face-centered cubic Pb; EAM (force field); shear modulus (Hill average): 8.52 GPa; Young's modulus (Hill average): 24.03 GPa; elastic constant C11: 49.53 GPa; elastic constant C12: 42.32 GPa; elastic constant C44: 14.96 GPa [experiment: shear modulus = 5.59 GPa (fcc), Young's modulus = 16 GPa, C11 = 48.3 GPa (fcc, single crystal, 298 K), C12 = 40.3 GPa (single crystal, 298 K), C44 = 14 GPa (fcc, single crystal)]
YLuO3 (space group P3m1); CHGNet 0.3.0 (machine-learned potential); volume: 13 Å³ per atom